{"compound": "C40 tantalum disilicide", "space_group": "P6422, no. 181", "method": "PET-MAD-S 1.6 (machine-learned potential)", "formation energy [eV per atom]": -0.46, "expt.": "formation enthalpy -27.9 kcal/mol (298 K)"}